First-principles data

When BaLaAlTiO6 [R3m, No. 160] is calculated with r2SCAN, the bulk modulus is 189 GPa.

We ran PBE on Rb2LiDyBr6 (rubidium lithium dysprosium bromide) [Fm-3m, No. 225] and found that its bulk modulus is 17 GPa.

We ran r2SCAN on LuMgNi2P2 (lutetium magnesium nickel phosphide) [P6_3/mmc, No. 194] and found that its bulk modulus is 115 GPa.

We ran r2SCAN+rVV10 on AgAlTe2 (silver aluminum telluride) [I-42d, No. 122] and found that its bulk modulus is 50 GPa.

We ran r2SCAN on intermetallic PtCu2Zn5 [I4/mmm, No. 139] and found that its bulk modulus is 142 GPa.

When TcAs (technetium arsenide) [Pnma, No. 62] is calculated with r2SCAN, the bulk modulus is 202 GPa.

When cubic CsLiMoO4 is calculated with r2SCAN, the bulk modulus is 37 GPa.

When YAlC (yttrium aluminum carbide) [Cmcm, No. 63] is calculated with r2SCAN, the bulk modulus is 107 GPa.

We ran r2SCAN+U on NiMnAl2O6 (nickel manganese aluminum oxide) [R3, No. 146] and found that its bulk modulus is 236 GPa.

We ran r2SCAN+rVV10 on RbBe2CN3 [Cmcm, No. 63] and found that its bulk modulus is 78 GPa.

When intermetallic PrPt2Be [P6_222, No. 180] (no spin) is calculated with PBE, the bulk modulus is 126 GPa.

We ran r2SCAN on intermetallic YbAl2 [Fd-3m, No. 227] and found that its bulk modulus is 71 GPa. In the lab, it shows a bulk modulus of 46.7 GPa (290 K).

We ran PBE on TaWB (tantalum tungsten boride) [Cmcm, No. 63] and found that its bulk modulus is 294 GPa.

We ran r2SCAN+U on CsNiInF6 (cesium nickel indium fluoride) [Imma, No. 74] and found that its bulk modulus is 49 GPa.

We ran r2SCAN+rVV10 on KNbO2S [P4mm] and found that its bulk modulus is 72 GPa.

When Ce2C3 [I-43d] is calculated with PBE, the bulk modulus is 115 GPa.

We ran PBE on TiSi2-type TiGe2 and found that its bulk modulus is 112 GPa.

We ran r2SCAN+rVV10 on ScInTe2 [R-3m] and found that its bulk modulus is 37 GPa.

When intermetallic RhSn2 [Cmce, No. 64] is calculated with r2SCAN, the bulk modulus is 116 GPa.

When Ca3PN [Pm-3m, No. 221] is calculated with r2SCAN, the bulk modulus is 69 GPa.

When CeZnF6 (cerium zinc fluoride) [Fm-3m, No. 225] is calculated with r2SCAN+U, the bulk modulus is 80 GPa.

When Sr2RhC2 (strontium rhodium carbide) [P-3m1, No. 164] is calculated with r2SCAN, the bulk modulus is 68 GPa.

We ran r2SCAN+rVV10 on TlCo3TeO8 [R-3m, No. 166] and found that its bulk modulus is 68 GPa.

We ran r2SCAN on Zr2BS [R-3m, No. 166] and found that its bulk modulus is 144 GPa.

When K3InAs2 (potassium indium arsenide) [Ibam, No. 72] is calculated with r2SCAN+rVV10, the bulk modulus is 19 GPa.

We ran PBE on HfAuGa [P-6m2] and found that its bulk modulus is 126 GPa.

We ran r2SCAN on intermetallic Zr3Pt2CuAl3 [P-62m, No. 189] and found that its bulk modulus is 155 GPa.

When Heusler LiNi2Ge [Fm-3m, No. 225] is calculated with PBE, the bulk modulus is 133 GPa.

When Hg3Au2S4 [P-1] is calculated with r2SCAN+rVV10, the bulk modulus is 20 GPa.

We ran r2SCAN+rVV10 on ZnCr2O2Cl4 [P2_1/c, No. 14] and found that its bulk modulus is 37 GPa.

When intermetallic Zr2Rh2PbBi [P-4m2, No. 115] is calculated with r2SCAN, the bulk modulus is 131 GPa.

We ran r2SCAN+rVV10 on CdPbPo2 [P-421m] and found that its bulk modulus is 28 GPa.